Tc2MgSr3O9 (space group P-3m1, no. 164) was studied in HSE06 hybrid DFT, where its theoretical least direct gap equals 1.35 eV.
Within HSE06 hybrid DFT, SrSeO3 (space group P2_1/c, no. 14) is found to have a theoretical least direct gap of 5.90 eV and a theoretical band gap with spin-orbit coupling of 5.88 eV.